1. Li2PbI4 in C2/m: SCAN calculated band gap 2.87 eV
2. Au in Fm-3m, -3% biaxial strain in the (111) plane: r²SCAN calculated band gap 0.00 eV; vs measured: unstrained Au (Fm-3m): band gap = 0 eV (a metal, no gap)